Calculated properties

Y2Hf2O5Se2 [I4/mmm], (001) facet | r²SCAN+rVV10 | ionisation energy I at the semilocal level: 6.28 eV | EA (semi-local DFT): 3.70 eV
Cs2ZrO3 [Cmcm], (100) facet | DFT (r2SCAN) | ionisation energy I at the semilocal level: 3.31 eV | EA (semi-local DFT): -1.13 eV
Rb2HfS3 [Pnma], (010) facet | DFT (r2SCAN) | ionisation energy I at the semilocal level: 4.11 eV | EA (semi-local DFT): 1.71 eV
rock salt BaO, (100) facet | DFT (r2SCAN) | ionisation energy I at the semilocal level: 3.12 eV | EA (semi-local DFT): 0.74 eV; vs experiment: BaO (Fm-3m): ionisation energy 5 eV (photoemission threshold), electron affinity 0.6 eV (approximate, oxide cathode, photoemission and absorption thresholds)